DFT results

GGA-PBEsol gives a (010)-oriented film of TaPd6Cu5 (~12 Å thick ({110} of the parent tetragonal lattice)) a mean density of states in a window of roughly ±0.2 eV centred on E_F of 0.328 states/eV per atom.
GGA-PBEsol gives a (100) slab of tetragonal IrZn8 in I4/mmm, No. 139 (8.1 Å thick film) a mean density of states in a window of roughly ±0.2 eV centred on E_F of 0.320 states/eV per atom.
r2SCAN meta-GGA gives a neutral vacancy on the Ce sublattice (VCe) (21-fold site) in tetragonal CeNiB4 in I4/mmm, No. 139 (24-atom supercell, referenced to the pure elements) an E_form of 5.00 eV.
GGA-PBEsol gives the (11-20) surface of Ba4Rh2AuZn in P-6m2 (4.5 Å film) a work function φ of 2.64 eV.
SOGGA11 gives tetragonal BaFe2C2 in I4/mmm, No. 139 a mean density of states in a window of roughly ±0.4 eV centred on E_F of 0.762 states/eV per atom.
HSE06 hybrid DFT predicts that a (10-10)-oriented film of CoPt (≈9 Å thick, Pt → Pd substitution at the outermost Pt sites) has a magnetic moment of 1.22 Bohr magnetons per atom.
HSE03+SOC gives the (001) surface of Sc2GeTe4 in P-1 (19.2 Å film) an electron affinity χ of 4.56 eV.
BEEF-vdW gives the (11-20) surface of BaMgAu2 in R-3m (14.1 Å film) a work function φ of 3.35 eV.